DFT results

Calculations on hexagonal PoSc (space group P6_3/mmc, no. 194) with r2SCAN yield a density of states within about 0.2 eV of the Fermi level of 0.915 states/eV per atom. Calculations on a sheet of MnCoS2 (space group P-4m2) (3 layers) with r2SCAN+D3(BJ) yield a density of states within about 0.2 eV of the Fermi level of 0.574 states/eV per atom. Calculations on the (001) face of tetragonal As2Pd4Sc (space group P4_2/mnm, no. 136) (4.0 Å film) with HSE06 yield a density of states within about 0.2 eV of the Fermi level of 0.629 states/eV per atom. With BEEF-vdW, we obtain for the (100) face of tetragonal InZnZr2 (space group I4/mmm, no. 139) (10.8 Å film) a density of states within about 0.2 eV of the Fermi level of 1.048 states/eV per atom. Calculations on hexagonal InLaPdPt (space group P-6m2, no. 187) with HSE06 yield a density of states within about 0.2 eV of the Fermi level of 0.400 states/eV per atom. Calculations on the (11-20) face of rhombohedral Ag5Al3 (space group R3m, no. 160) (4.4 Å film) with PBEsol yield a density of states within about 0.2 eV of the Fermi level of 0.474 states/eV per atom. With PBEsol, we obtain for the (10-10) surface of Sr5Mg (space group R32) (6.0 Å film) a density of states within about 0.2 eV of the Fermi level of 1.214 states/eV per atom. With r2SCAN, we obtain for the (11-20) face of hexagonal CaPPt (space group P-6m2, no. 187) (4.0 Å film) a density of states within about 0.2 eV of the Fermi level of 0.729 states/eV per atom. Calculations on hexagonal CoMn5 (space group P-62m, no. 189) with r2SCAN yield a density of states within about 0.2 eV of the Fermi level of 1.186 states/eV per atom. With HSE06, we obtain for the (100) face of orthorhombic AgIn2Ni (space group Imm2, no. 44) (8.8 Å film) a density of states within about 0.2 eV of the Fermi level of 0.289 states/eV per atom. Calculations on the (100) face of orthorhombic O6Ti2V (space group Pnnm, no. 58) (7.0 Å film) with PBEsol yield a density of states within about 0.2 eV of the Fermi level of 0.432 states/eV per atom, a spin polarisation near the Fermi level of 73.70 % and a largest spin moment on one atom of 0.997 μB. With PBEsol+SOC, we obtain for tetragonal Co2Se2Tl (space group I4/mmm, no. 139) a density of states within about 0.2 eV of the Fermi level of 0.786 states/eV per atom, a largest spin moment on one atom of 0.697 μB and a largest orbital moment on one atom, in size of 0.028 μB. Experiment gives it an ordered moment of 0.46 μB (for Co, incommensurate helical structure, moments in ab-plane, neutron diffraction). Calculations on tetragonal Cr2GdSi2 (space group I4/mmm, no. 139) with mBEEF yield a density of states within about 0.2 eV of the Fermi level of 0.675 states/eV per atom, a spin polarisation near the Fermi level of -21.10 % and a largest spin moment on one atom of 6.875 μB. With PBEsol, we obtain for the (100) face of tetragonal Co2LaPSi (space group I4mm, no. 107) (7.9 Å film) a density of states within about 0.2 eV of the Fermi level of 0.624 states/eV per atom and a largest spin moment on one atom of 0.000 μB. With r2SCAN, we obtain for the (010) surface of Zr5In (space group Cmmm) (6.8 Å film) a density of states within about 0.2 eV of the Fermi level of 1.795 states/eV per atom. Calculations on the (100) face of tetragonal IrNiSi (space group P4/nmm, no. 129) (12.2 Å film) with LDA yield a density of states within about 0.2 eV of the Fermi level of 0.810 states/eV per atom. Calculations on the (101) face of tetragonal SiU3 (space group I4/mcm, no. 140) (4.8 Å film) with PBEsol+SOC yield a density of states within about 0.2 eV of the Fermi level of 2.948 states/eV per atom. Calculations on the (311) face of cubic TaW (space group Fd-3m, no. 227) (5.8 Å film) with r2SCAN+rVV10 yield a density of states within about 0.2 eV of the Fermi level of 1.093 states/eV per atom. Calculations on hexagonal Al3Ca3Ge2Pd (space group P-62m, no. 189) with r2SCAN+SOC (remark: doubtful) yield a density of states within about 0.2 eV of the Fermi level of 0.393 states/eV per atom. Calculations on Hf4C3 (space group R-3m) with rVV10 yield a density of states within about 0.2 eV of the Fermi level of 0.385 states/eV per atom. Calculations on the (010) face of monoclinic CCoLa (space group P2_1/c, no. 14) (9.3 Å film) with LDA yield a density of states within about 0.2 eV of the Fermi level of 0.519 states/eV per atom. Calculations on the (10-10) face of rhombohedral LiS2Sn (space group R-3m, no. 166) (5.4 Å film) with LDA yield a density of states within about 0.2 eV of the Fermi level of 0.127 states/eV per atom. With SOGGA, we obtain for the (100) surface of MnFe2Ni3 (space group C2/m) (7.4 Å film) a density of states within about 0.2 eV of the Fermi level of 1.153 states/eV per atom, a spin polarisation near the Fermi level of -62.15 % and a largest spin moment on one atom of 3.218 μB. With r2SCAN, we obtain for the (001) face of orthorhombic In2PtSc (space group Cmcm, no. 63) (3.8 Å film) a density of states within about 0.2 eV of the Fermi level of 1.402 states/eV per atom.